DFT results

When S [Cmme] (at 0.5 GPa) is calculated with PET-OMat-S+D3(BJ) (machine-learned potential) (remark: doubtful: it relaxed to a cell whose proportions differ from the given one's by over 8%), the wavenumber of the lowest-lying optical phonon at the Brillouin zone centre (negative if imaginary) is 55.98 cm^-1.
When CaMg₅As₄ [P-3m1] is calculated with optB88-vdW, the wavenumber of the lowest-lying optical phonon at the Brillouin zone centre (negative if imaginary) is 54.76 cm^-1.
We ran HSE06+D3(BJ) on W3MoS5Se3 [P3m1] and found that its wavenumber of the lowest-lying optical phonon at the Brillouin zone centre (negative if imaginary) is 22.68 cm^-1.
We ran r2SCAN on CsClF₆ [R-3] (+0.8% biaxial strain in the (0001) plane) and found that its wavenumber of the lowest-lying optical phonon at the Brillouin zone centre (negative if imaginary) is 59.26 cm^-1, its mean clamped-ion dielectric constant is 2.396, its static refractive index n(0) averaged over directions is 1.548 and its optical anisotropy Δn (n_e − n_o) is 0.019.
When Ta₂CoP [Amm2] is calculated with PBEsol, the wavenumber of the lowest-lying optical phonon at the Brillouin zone centre (negative if imaginary) is 126.2 cm^-1.
When Cs₂SnP₂ [Ibam] is calculated with PBEsol, the wavenumber of the lowest-lying optical phonon at the Brillouin zone centre (negative if imaginary) is 35.24 cm^-1, the mean clamped-ion dielectric constant is 6.026 and the static refractive index n(0) averaged over directions is 2.455.
When MnFe2Si [Fm-3m] (+0.75% uniaxial strain along [001]) is calculated with r2SCAN, the wavenumber of the lowest-lying optical phonon at the Brillouin zone centre (negative if imaginary) is 255.3 cm^-1.
When Au₅Ag [P4/mmm] is calculated with r2SCAN, the wavenumber of the lowest-lying optical phonon at the Brillouin zone centre (negative if imaginary) is 34.69 cm^-1.
We ran PET-OMAD-S (machine-learned potential) on Sn3SiGe4 [Cm] (at 1.5 GPa) and found that its wavenumber of the lowest-lying optical phonon at the Brillouin zone centre (negative if imaginary) is 23.04 cm^-1.
We ran PBEsol on Ba₂RuZnO₆ [Fm-3m] (remark: not the ground state) and found that its wavenumber of the lowest-lying optical phonon at the Brillouin zone centre (negative if imaginary) is 116.1 cm^-1.
When γ-SrRh₂As₂ (+2.4% uniaxial strain along [001]) is calculated with HSE06, the wavenumber of the lowest-lying optical phonon at the Brillouin zone centre (negative if imaginary) is 91.70 cm^-1.
We ran r²SCAN+rVV10 on InSbGeTe₄ [R3m] and found that its wavenumber of the lowest-lying optical phonon at the Brillouin zone centre (negative if imaginary) is 16.86 cm^-1.
When Ge₃N₄ [I-43d] is calculated with PBEsol, the wavenumber of the lowest-lying optical phonon at the Brillouin zone centre (negative if imaginary) is 143.6 cm^-1, the orientation-averaged phonon thermal conductivity at room temperature is 64.57 W/(m K) and the average lattice thermal conductivity of the isotopically pure crystal at room temperature is 73.06 W/(m K).
When TiNb₂Mo₃ [Amm2] is calculated with PET-MAD-S 1.6 (machine-learned potential), the wavenumber of the lowest-lying optical phonon at the Brillouin zone centre (negative if imaginary) is 121.0 cm^-1.
When ordered KNa₀.₅Li₀.₅S₀.₅Se₀.₅ [Pmm2] (+1% biaxial strain in the (100) plane, other dimensions held) is calculated with r2SCAN, the wavenumber of the lowest-lying optical phonon at the Brillouin zone centre (negative if imaginary) is 72.87 cm^-1, the mean clamped-ion dielectric constant is 3.451 and the static refractive index n(0) averaged over directions is 1.858.
When ordered Ba₀.₅Sr₀.₂₅Ca₀.₂₅CO₃ [Pm] is calculated with r2SCAN, the wavenumber of the lowest-lying optical phonon at the Brillouin zone centre (negative if imaginary) is 62.55 cm^-1, the mean clamped-ion dielectric constant is 2.686 and the static refractive index n(0) averaged over directions is 1.639.